First-principles data

We ran PET-OMat-S (machine-learned potential) on CoV$_{11}$ in Immm (+2.4% uniaxial deformation along [001]) and found that its energy relative to the unstrained cell is 1.134 meV/atom and its uniaxial stress, positive in tension is 1.242 GPa.
We ran rigid-ion Morse (force field) on Al$_4$SiO$_8$ in C2/m (under biaxial strain of -2.4% in the (001) plane) and found that its energy relative to the unstrained cell is 11.98 meV/atom and its mean in-plane stress, positive in tension is -8.393 GPa.
We ran PET-OMat-S (machine-learned potential) on In5GaP6 in P3m1 (+2% biaxial strain in the (0001) plane) and found that its energy relative to the unstrained cell is 8.104 meV/atom and its mean in-plane stress, positive in tension is 2.465 GPa.
We ran SevenNet-l3i5 (machine-learned potential) on RhNi4 in I4/mmm (-1% biaxial strain in the (001) plane) and found that its energy relative to the unstrained cell is 1.104 meV/atom and its mean in-plane stress, positive in tension is -1.577 GPa.
We ran MACE-MPA-0 (machine-learned potential) on SnGe$_4$Se$_5$ in C2/m (-1% uniaxial deformation along [100]) and found that its energy relative to the unstrained cell is 0.324 meV/atom and its uniaxial stress, positive in tension is -0.433 GPa.
We ran DFT-r2SCAN on Tl$_4$CdP$_4$Se in R3m (+2.4% uniaxial deformation along [1$\bar{1}$00]) and found that its energy relative to the unstrained cell is 3.246 meV/atom and its uniaxial stress, positive in tension is 1.629 GPa.
We ran PET-OMat-S (machine-learned potential) on B2 FeCo in Pm$\bar{3}$m (+1.6% uniaxial deformation along [001]) and found that its energy relative to the unstrained cell is 0.892 meV/atom and its uniaxial stress, positive in tension is 1.641 GPa.
When Al$_2$NiCo in Pmma (under biaxial strain of +2% in the (010) plane) is calculated with EAM (force field), the energy relative to the unstrained cell is 7.697 meV/atom and the mean in-plane stress, positive in tension is 5.569 GPa.
We ran MACE-MPA-0 (machine-learned potential) on InPd$_7$ in I4/mmm (-4.5% uniaxial deformation along [001]) and found that its energy relative to the unstrained cell is 4.903 meV/atom and its uniaxial stress, positive in tension is -1.885 GPa.
When BiAgRb$_2$Br$_6$ in Fm$\bar{3}$m (+2% uniaxial deformation along [111]) is calculated with DFT-PBEsol, the energy relative to the unstrained cell is 0.681 meV/atom and the uniaxial stress, positive in tension is 0.332 GPa.
We ran SevenNet-0 (machine-learned potential) on LuY$_3$La$_2$O$_9$ in P3m1 (-3.6% uniaxial deformation along [0001]) and found that its energy relative to the unstrained cell is 6.117 meV/atom and its uniaxial stress, positive in tension is -3.589 GPa.
When Rb2Na2Pb4SbAs3 in Cm (-1% biaxial strain in the (001) plane) is calculated with SevenNet-l3i5 (machine-learned potential), the energy relative to the unstrained cell is 0.608 meV/atom and the mean in-plane stress, positive in tension is -0.274 GPa.
We ran SevenNet-0 (machine-learned potential) on Hf$_2$GeSiO$_8$ in I$\bar{4}$ ((001)-plane biaxial strain: +1.5%, cell clamped out of plane) and found that its energy relative to the unstrained cell is 8.044 meV/atom and its mean in-plane stress, positive in tension is 8.159 GPa.
When 87R-SiC in R3m (+2.4% biaxial strain in the (0001) plane, other dimensions held) is calculated with Tersoff (force field), the energy relative to the unstrained cell is 21.40 meV/atom and the mean in-plane stress, positive in tension is 13.11 GPa.
When Ba2Si3O8 in P21 (-1.5% biaxial strain in the (001) plane) is calculated with DFT-r2SCAN, the energy relative to the unstrained cell is 2.428 meV/atom and the mean in-plane stress, positive in tension is -1.708 GPa.
We ran SevenNet-0 (machine-learned potential) on CaN$_6$ in Fddd (under biaxial strain of -1.2% in the (100) plane) and found that its energy relative to the unstrained cell is 0.818 meV/atom and its mean in-plane stress, positive in tension is -0.805 GPa.